DFT results

formula  space group  system  method  remark  result
Fe2 Nb1 Te3  No. 11  -  PBEsol+DMFT  -  theoretical band gap 0.0 eV
Al1 Ti2  No. 62  -  MS-B86bl  -  electronic density of states near the Fermi level (within about 0.4 eV) 0.928 states/eV per atom
Fe3 Ni6 Pd1  No. 11  (0 1 0) surface, 8.1 Å film  hybrid DFT (HSE06)  doubtful: it includes the strain energy of another functional's geometry  surface energy σ 1.6 J m-2
S2 Se1 Y2  No. 71  -  hybrid DFT (HSE06)  -  average volume per atom 28 Å3/atom
pinchite (Hg<sub>5</sub>O<sub>4</sub>Cl<sub>2</sub>)  -  V<sub>Hg</sub><sup>0</sup> center (site 3 of 3), 44-atom cell  PBE0-1/3  -  theoretical HOMO-LUMO gap 2.105 eV; total magnetic moment per cell 2 Bohr magnetons; largest atomic spin magnetic moment 0.803 Bohr magnetons
C2 Hf2 N3 Zr3  No. 8  V<sub>N</sub><sup>0</sup> center (site 2 of 3), 30-atom cell, from the pure elements  r²SCAN-L  doubtful: it includes the strain energy of another functional's geometry  defect formation energy 3.6 eV
La1 Pd1 Sb2  No. 129  -  DFT-PBEsol  -  electronic density of states near the Fermi level (within about 0.2 eV) 0.674 states/eV per atom
Fe1 La2 Ru1 Si4  No. 38  -  MACE-MPA-0 (machine-learned potential)  -  bulk modulus B 107 GPa
A15 Mo<sub>3</sub>Pt  No. 223  Ag<sub>Pt</sub> center, 1 in 8  r²SCAN+SOC  -  electronic density of states near the Fermi level (within about 0.4 eV) 0.931 states/eV per atom
Fe1 In1 Rh2  No. 225  (1 1 0) surface, 8.7 Å film  hybrid DFT (HSE06)  -  theoretical band gap 0.0 eV
Y2VPO8  I-4m2  Sb substituting for P, 1 in 4  DFT-PBEsol  -  substitution energy E<sub>sub</sub> 5.2 eV
A15 Mo<sub>3</sub>Al  -  -  DFT (r2SCAN)  -  electronic density of states near the Fermi level (within about 0.4 eV) 0.427 states/eV per atom
Co2 Sc5 Te1  No. 69  vanadium atom occupying a Sc lattice site (4-fold site), 1 in 20  DFT-PBEsol  -  electronic density of states near the Fermi level (within about 0.4 eV) 0.974 states/eV per atom
As1 C4 P3 Ti2 V6  No. 8  -  PBEsol+DMFT  -  largest paramagnetic-state d-shell local moment at long times 0.128 Bohr magnetons; max. d-shell μ<sub>inst</sub> 1.780 Bohr magnetons; quasiparticle mass enhancement 1/Z 1.176
Rb4Zn2PbSn  Amm2  neutral Sn interstitial, 32-atom cell  hybrid DFT (HSE06)  -  theoretical largest gap near E<sub>F</sub> 0.623 eV; theoretical HOMO-LUMO gap 0.623 eV
TiSnSb  Fddd  (100) surface, 8.2 Å film  HSE12  -  electronic density of states near the Fermi level (within about 0.2 eV) 0.419 states/eV per atom
Al1 Au5 Mg4  No. 123  (1 0 1) surface, 12.7 Å film  DFT (r2SCAN)  -  mean nearest-neighbor separation 2.731 angstrom; film thickness t from the outermost nuclear positions 11.98 angstrom; shortest interatomic contact 2.573 angstrom
Ga3 Ni1 Sc3 Si2  No. 157  -  DFT (LDA)  -  electronic density of states near the Fermi level (within about 0.4 eV) 0.451 states/eV per atom
Ag1 Mg2 Y1  No. 216  (1 1 0) surface, 12.4 Å film  DFT (r2SCAN)  -  mean nearest-neighbor separation 2.907 angstrom; film thickness t from the outermost nuclear positions 12.09 angstrom; shortest interatomic contact 2.808 angstrom
Ga5PAs3Sb  Imm2  -  DFT (r2SCAN)  -  unit-cell parameter a 4.045 angstrom; b 4.046 angstrom; unit-cell parameter c 28.55 angstrom; density ρ 5.161 g/cm3; mean nearest-neighbor separation 2.459 angstrom; shortest interatomic contact 2.409 angstrom
γ-H<sub>4</sub>NBr  -  -  DFT (LDA)  -  theoretical band gap 4.6 eV
Pt3 S8 Sn1  No. 10  2D form, 1 layer  r²SCAN+D3(BJ)  -  cleavage energy E<sub>cl</sub> 0.4 J m-2
Cu1 Ge4 Pt3 Y2  No. 115  V<sub>Ge</sub><sup>0</sup> center (site 1 of 3), 30-atom cell, from the pure elements  DFT (LDA)  doubtful: it includes the strain energy of another functional's geometry  defect formation energy 1.5 eV
Ba1 Ge2 Mg2 Zn2  No. 166  -  HSEsol  -  electronic density of states near the Fermi level (within about 0.4 eV) 0.183 states/eV per atom
Al1 As3 In2  No. 186  (10-10) surface, 3.6 Å film  hybrid DFT (HSE06)  -  electron affinity 3.3 eV
As4 Ba2 Ga2 Mg1  No. 12  -  WC  -  electronic density of states near the Fermi level (within about 0.4 eV) 0.147 states/eV per atom
Cu3Al4  R-3m  Sn substituting for Al (next to 6 Al and 6 Cu), 25% Sn  optPBE-vdW  -  electronic density of states near the Fermi level (within about 0.4 eV) 0.322 states/eV per atom
Ag2 Ge2 La1 Sr1  No. 164  La<sub>i</sub><sup>0</sup> center, 24-atom cell, from the pure elements  DFT (r2SCAN)  doubtful: it includes the strain energy of another functional's geometry  defect formation energy 1.1 eV
Cu2 In2 S3 Te1  No. 5  Ag<sub>Cu</sub> center, 1 in 8  mBEEF  doubtful: it includes the strain energy of another functional's geometry  substitution energy E<sub>sub</sub> 0.1 eV
Al1 Ge1 Ta4  No. 97  -  PET-OMAD-S (machine-learned potential)  -  C<sub>44</sub> 112.2 GPa; VRH Poisson's ratio 0.286; speed of sound (longitudinal, polycrystalline) 4.729 km s⁻¹; isotropic aggregate V<sub>S</sub> 2.587 km s⁻¹; θ<sub>D</sub>^el 336.7 K
NiWO4  P2/c  Ga substituting for W, 1 in 4  DFT-PBEsol  not the ground state  total magnetic moment per cell 5 Bohr magnetons; largest atomic spin magnetic moment 1.331 Bohr magnetons
Co<sub>3</sub>B<sub>2</sub>O<sub>6</sub> kotoite  -  Al<sub>Co</sub> center (site 1 of 2), 1 in 12  hybrid DFT (HSE06)  not the ground state  unit-cell parameter a 4.486 angstrom; b 5.465 angstrom; unit-cell parameter c 8.479 angstrom; average of the 6 shortest interatomic distances from the doping site 1.924 angstrom; change in cell volume per atom -0.616 %